r²SCAN predicts that the Ta–Sn complex (Ta_{Hf}–Sn_{Hf}) in monoclinic hafnia (M_tot = 1 μ_B at q = -2, M_tot = 2 μ_B at q = -3) (remark: the pair isn't bound at some charges; one charge would lose its carrier to a band; this method missed its lab check) has a triple acceptor level (3-/2-) above Ev of 4.72 eV and a triple acceptor level (3-/2-) below Ec of -0.14 eV. DD-r2SCAN gives the Se–vacancy pair (V_{Si}–Se_{Si}) in silicon-I (ground-state configuration in each charge state) (remark: the spin is unsure) a donor level (0/+) above Ev of 0.51 eV, a pressure dependence of the (+1/0) level above EV, d(ET − EV)/dP of 5 meV/GPa and a pressure coefficient of the (+1/0) transition level relative to the conduction band, as depth below the CBM of -22 meV/GPa. r²SCAN gives the Mg–B complex (Mg_{Si}–B_{Si}) in 4H-silicon carbide (kk configuration on Si sites, total magnetic moment 2 μ_B for q = +1 and 3 μ_B for q = 0) (remark: the spin is unsure; one charge would lose its carrier to a band; this method missed its lab check) a donor level (0/+) above Ev of -0.04 eV and a donor level (0/+) below Ec of 2.65 eV. DD-r2SCAN predicts that C on Si's site next to Hf on Si's site in alpha-quartz SiO2 (P3221) (in its lowest form at each charge) (remark: not checked against measurements) has a donor level (0/+) above Ev of 2.89 eV, a pressure dependence of the (+1/0) level above EV, d(ET − EV)/dP of -113 meV/GPa and a pressure coefficient of the (+1/0) transition level relative to the conduction band, as depth below the CBM of 242 meV/GPa. r2SCAN+rVV10 predicts that an adatom of C on free-standing monolayer 2H-MoS2 (remark: at one charge the adatom has sunk in, nearly as a split interstitial; the same atoms are lower as another defect; such values missed their lab check) has a donor level (0/+) above Ev of 0.58 eV, a donor level (0/+) below Ec of 1.19 eV and an ε(+1/0) vs. vacuum of -5.58 eV. DD-r2SCAN gives Al on Si's site next to a vacancy of O in ZrSiO4 (I41/amd) (in its lowest form at each charge) (remark: not checked against measurements) a double donor level (+/2+) above Ev of 1.33 eV, a pressure dependence of the (+2/+1) level above EV, d(ET − EV)/dP of -14 meV/GPa and a pressure coefficient of the (+2/+1) transition level relative to the conduction band, as depth below the CBM of 41 meV/GPa. r²SCAN gives the O–H complex (O_{i}–H_{i}) in bixbyite indium(III) oxide (No. 206) (total magnetization (μB): 1 for q = +2, 0 for q = +1, metastable minimum for q = +2) (remark: the pair isn't bound at some charges; one charge would lose its carrier to a band; the host itself traps this carrier about as well; this method missed its lab check) a double donor level (+/2+) above Ev of -0.39 eV and a double donor level (+/2+) below Ec of 2.06 eV. HSE06 gives a N-for-O substitution (N_{O}) in periclase (magnesia) (M_tot = 1 μ_B at q = 0, M_tot = 0 μ_B at q = -1) an acceptor level (-/0) above Ev of 2.44 eV and an acceptor level (-/0) below Ec of 4.10 eV. DD-r2SCAN gives the N–La complex (N_{O}–La_{Zr}) in HZO (No. 7) (atomically ordered alloy, global-minimum geometry for each charge state q) (remark: its two charges lie on unlike sites or axes; not checked against measurements) a donor level (0/+) above Ev of 2.24 eV, a pressure dependence of the (+1/0) level above EV, d(ET − EV)/dP of -29 meV/GPa and a pressure coefficient of the (+1/0) transition level relative to the conduction band, as depth below the CBM of 43 meV/GPa. HISS predicts that a vacancy of Sn in rutile SnO2 (P42/mnm) (net spin 2 μB at charge -2 and 1 μB at charge -3) (remark: one charge is never the lowest (negative U); this method missed its lab check) has a triple acceptor level (3-/2-) above Ev of 2.91 eV and a triple acceptor level (3-/2-) below Ec of 1.14 eV. r2SCAN with HSE06 band edges + a hydrogenic model with r2SCAN's band mass gives Li at an interstitial site (Li_{i}) in cubic AlGa7As8 (No. 216) (ordered alloy) (remark: a lower state may be missing; spin-orbit coupling matters here, and is left out) a donor level (0/+) above Ev of 1.48 eV and a donor level (0/+) below Ec of 0.01 eV. HISS predicts that the Li–F complex (Li_{Zn}–F_{O}) in monoclinic IGZO (No. 10) (cations ordered, O site, first shell of 3 In + 1 Zn with mean distance 2.12 Å, m_tot = 1 μB at q = +1 and 0 μB at q = 0, metastable (not lowest-energy) state at q = +1) (remark: this method missed its lab check) has a donor level (0/+) above Ev of 0.72 eV and a donor level (0/+) below Ec of 3.32 eV. r2SCAN+rVV10 + spin-orbit coupling gives Fe substitutional at the Pt site of freestanding single-layer 1T-PtS2 (remark: such values missed their lab check) a donor level (0/+) above Ev of -0.06 eV, a donor level (0/+) below Ec of 2.08 eV, an ε(+1/0) vs. vacuum of -6.66 eV, an acceptor level (-/0) above Ev of 1.44 eV, an acceptor level (-/0) below Ec of 0.58 eV and an ε(0/-1) vs. vacuum of -5.16 eV. HSE06 + a hydrogenic model with r2SCAN's band mass gives a Zn-for-In substitution (Zn_{In}) in cubic Al3InAs4 (No. 215) (ordered alloy) (remark: not checked against measurements) an acceptor level (-/0) above Ev of 0.09 eV and an acceptor level (-/0) below Ec of 2.07 eV. HSE06 gives a Pt-for-La substitution (Pt_{La}) in rhombohedral LAO (remark: spin-orbit coupling matters here, and is left out; less sure for a partly filled d or f shell; r2SCAN misplaces the host's 4f levels; the host's gap may be too narrow) a double acceptor level (2-/-) above Ev of 3.34 eV, a double acceptor level (2-/-) below Ec of 2.14 eV, a triple acceptor level (3-/2-) above Ev of 4.25 eV and a triple acceptor level (3-/2-) below Ec of 1.23 eV. HSE06 on r2SCAN geometries predicts that atomic Ni incorporated interstitially in silicon-rich a-SiN:H ([H] = 13 at.%) (ensemble mean over amorphous models, lowest-energy site in each) (remark: not checked against measurements; the glass is a bond-switching model) has a double donor level (+/2+) above Ev of 0.05 eV and a donor level (0/+) above Ev of 1.12 eV. HSE06 gives an interstitial Fe atom located within the sheet of suspended monolayer InSe (remark: the same atoms are lower as another defect; its charges may be different centres; such values missed their lab check) a donor level (0/+) above Ev of 1.71 eV, a donor level (0/+) below Ec of 0.56 eV, an ε(+1/0) vs. vacuum of -4.73 eV, an acceptor level (-/0) above Ev of 2.45 eV, an acceptor level (-/0) below Ec of -0.18 eV and an ε(0/-1) vs. vacuum of -3.98 eV. HSE06 gives Mo at an interstitial site (Mo_{i}) in corundum (aluminum oxide) (M_tot = 1 μ_B at q = +5, M_tot = 2 μ_B at q = +4) (remark: the same atoms are lower as another defect; an unsure charge correction) a transition level (4+/5+) above Ev of 0.51 eV and a transition level (4+/5+) below Ec of 7.60 eV. r²SCAN gives the vacancy–C complex (V_{O}–C_{O}) in beta-gallium(III) oxide (No. 12) (O sites with 3 Ga ligands, mean bond length 1.91 Å, and 4 Ga ligands, mean bond length 2.01 Å, net spin moment 0 μB when the charge is +2 and 1 μB when it is +1, metastable geometry at charge +2) (remark: one charge is never the lowest (negative U); this method missed its lab check) a double donor level (+/2+) above Ev of 0.90 eV and a double donor level (+/2+) below Ec of 2.12 eV. HSE06 gives the vacancy–Be complex (V_{Ga}–Be_{Ga}) in alpha-gallium(III) nitride (ground-state configuration in each charge state) (remark: the spin is unsure; not checked against measurements) a double acceptor level (2-/-) above Ev of 1.74 eV, a pressure dependence of the (-1/-2) level above EV, d(ET − EV)/dP of 2 meV/GPa and a pressure coefficient of the (-1/-2) transition level relative to the conduction band, as depth below the CBM of 36 meV/GPa. dielectric-dependent range-separated hybrid r2SCAN predicts that a vacancy of Pt beside an adatom of H in free-standing monolayer 1T-PtSe2 (remark: the same atoms are lower as another defect; such values missed their lab check) has a donor level (0/+) above Ev of 1.01 eV, a donor level (0/+) below Ec of 1.46 eV and an ε(+1/0) vs. vacuum of -5.43 eV. r2SCAN with HSE06 band edges gives Ru at an interstitial site (Ru_{i}) in cubic lanthana (remark: a lower state may be missing; less sure for a partly filled d or f shell; r2SCAN misplaces the host's 4f levels; an unsure finite-size correction; the host's gap may be too narrow) a transition level (4+/5+) above Ev of 0.89 eV, a transition level (4+/5+) below Ec of 4.03 eV, a transition level (3+/4+) above Ev of 1.16 eV and a transition level (3+/4+) below Ec of 3.76 eV. G₀W₀@r2SCAN + r2SCAN relaxation energies gives aluminum-site bismuth in rhombohedral aluminium trifluoride (remark: spin-orbit coupling matters here, and is left out; an unsure finite-size correction; a charge may not be stable; the host's gap may be too narrow; not converged with the cell's size; not checked against measurements) a double acceptor level (2-/-) above Ev of 11.23 eV. HSE06 predicts that a Fe-for-Zr substitution (Fe_{Zr}) in baddeleyite (zirconium dioxide) (M_tot = 6 μ_B at q = +2, M_tot = 5 μ_B at q = +1) (remark: the host itself traps this carrier about as well) has a double donor level (+/2+) above Ev of 0.41 eV and a double donor level (+/2+) below Ec of 4.88 eV. r²SCAN gives a Cr-for-Si substitution (Cr_{Si}) in sinoite (disilicon dinitride oxide) (M_tot = 3 μ_B at q = -1, M_tot = 4 μ_B at q = -2) (remark: this method missed its lab check) a double acceptor level (2-/-) above Ev of 4.64 eV and a double acceptor level (2-/-) below Ec of 0.99 eV. DD-RSH-CAM gives a Zn-for-Ga substitution (Zn_{Ga}) in cubic Al3GaP4 (No. 215) (ordered alloy) (remark: not converged with the cell's size; this method missed its lab check) an acceptor level (-/0) above Ev of 0.15 eV and an acceptor level (-/0) below Ec of 2.31 eV. DD-RSH-CAM predicts that Re on Hf's site in HfSiO4 (I41/amd) (remark: spin-orbit coupling matters here, and is left out; less sure for a partly filled d or f shell) has an acceptor level (-/0) above Ev of 5.47 eV and an acceptor level (-/0) below Ec of 3.42 eV. PBEsol on r2SCAN geometries gives Ti interstitial in hydrogenated amorphous silicon carbonitride (a-SiCN:H, 21 at.% H) (ensemble mean over amorphous models, lowest-energy site in each) (remark: not checked against measurements; the glass is a bond-switching model; the guest binds to a flaw of the glass in some cells; inside a band) a transition level (2+/4+) above Ev of -0.62 eV. HISS predicts that As on C's site next to interstitial H in C (Fd-3m) (net spin 1 μB at charge +1 and 0 μB at charge 0, in a metastable form at charge 0) (remark: the pair isn't bound at some charges; this method missed its lab check) has a donor level (0/+) above Ev of 3.19 eV and a donor level (0/+) below Ec of 2.83 eV. r2SCAN with HSE06 band edges predicts that a Bi-for-Si substitution (Bi_{Si}) in orthorhombic silicon carbodiimide nitride (No. 41) (remark: spin-orbit coupling matters here, and is left out; a charge may not be stable; an unsure finite-size correction; the carriers may be the host's own; the host's gap may be too narrow; this method missed its lab check) has a triple acceptor level (3-/2-) above Ev of 5.74 eV and a triple acceptor level (3-/2-) below Ec of 0.03 eV. HSE06 gives Ru at an interstitial site (Ru_{i}) in cubic Al4Sb3As (No. 215) (ordered alloy) (remark: a lower state may be missing; spin-orbit coupling matters here, and is left out; less sure for a partly filled d or f shell; a charge may not be stable; this method missed its lab check) a double donor level (+/2+) above Ev of 0.28 eV and a double donor level (+/2+) below Ec of 1.15 eV. r²SCAN predicts that an extra Sc atom in fluorosilicate glass (SiOF) with 7% F (mean over cells' lowest sites) (remark: not checked against measurements; the glass is a bond-switching model) has a triple donor level (2+/3+) above Ev of 1.44 eV, a double donor level (+/2+) above Ev of 2.24 eV and a donor level (0/+) above Ev of 4.94 eV.